First-principles data

crystal & system & theory & remark & isotropic ⁴⁷Ti hyperfine coupling a [MHz] & axial ⁴⁷Ti hyperfine coupling b (A∥ = a + 2b) [MHz] & quadrupole coupling eQVzz/h of ⁴⁷Ti [MHz] & field-gradient asymmetry η & net spin on the atom (in its Voronoi cell) [electrons] & net s spin on the atom (in its PAW sphere) [electrons] \\
\hline
anatase (O₂Ti) & N_O, charge 0, spin 1/2, about C2v symmetry, nucleus: Ti with 5 O at 1.92 to 2.00 Å and 1 N at 1.98 Å, 1.98 Å from the atom with the most spin, mean of 2 alike & HSE06 hybrid DFT & this charge is never the stable one & 4.11 & 0.21 & 14.5 & 0.86 & -0.019 & -0.002 \\